Crystal, Space group, Functional, Strongest infrared line [cm-1], Strongest infrared line's intensity [km/mol], Total infrared intensity [km/mol], Highest polar longitudinal frequency [cm-1]
hexagonal RbLiCrO4, P6_3, DFT (r2SCAN), 918, 1538, 3369, 993
Ba(PF6)F, P-1, DFT (r2SCAN), 824, 727, 2866, 915
monoclinic SrZn2F6, C2/m, DFT (r2SCAN), 270, 421, 1910, 487
orthorhombic magnesium ditantalate (MgTa2O6), Pbcn, DFT (r2SCAN), 718, 907, 9562, 904
hexagonal BaSn3O4, P-62c, DFT (r2SCAN), 447, 2553, 6546, 633
orthorhombic SrBr2·H2O, Pnma, DFT (r2SCAN), 552, 712, 2436, 3698
hexagonal Na3Ca3InP4, P6_3mc, DFT (r2SCAN), 176, 1283, 4752, 348
monoclinic protactinium(V) chloride (PaCl5), C2/c, r2SCAN+rVV10 and r2SCAN, 346, 312, 1122, 383
rhombohedral Ba2CdB6O12, R-3, DFT (r2SCAN), 1406, 6939, 16746, 1520
Tm2ZnS4, Pnma, DFT (r2SCAN), 204, 641, 2973, 372
cubic MgSc2O4, Fd-3m, DFT (r2SCAN), 332, 4993, 6264, 700
orthorhombic Ba3PtSe2, Immm, r2SCAN+rVV10 and r2SCAN, 116, 271, 1025, 166
rhombohedral Ba4NiO6, R-3c, r2SCAN+U, 157, 1931, 6771, 505
hexagonal La3AgSnSe7, P6_3, r2SCAN+rVV10 and r2SCAN, 145, 1462, 2931, 270
Na3Al(HPO4)(PO4)(OH), C2/m, DFT (r2SCAN), 3002, 3046, 11733, 3777
monoclinic Pb5S2I6, C2/m, r2SCAN+rVV10 and r2SCAN, 266, 649, 2998, 287
TlBSe3, Cc, DFT (r2SCAN), 565, 353, 707, 660
orthorhombic RbAlSiO4, Pna2_1, DFT (r2SCAN), 944, 885, 4220, 1170
tetragonal AgZn2AlO4, I-42m, DFT (r2SCAN), 466, 1295, 4223, 795
monoclinic sodium yttrium diphosphate (NaYP2O7), P2_1, DFT (r2SCAN), 929, 1486, 8022, 1242
triclinic CaFeF6, P-1, r2SCAN+U and HSE06, 480, 658, 2586, 721
monoclinic Cu2SiTe3, Cc, r2SCAN+rVV10 and r2SCAN, 272, 261, 784, 366
tetragonal hafnium orthosilicate (HfSiO4), I4_1/amd, DFT (r2SCAN), 878, 2409, 5632, 1110
ZrNI, R-3m, r2SCAN+rVV10 and r2SCAN, 438, 2561, 3050, 666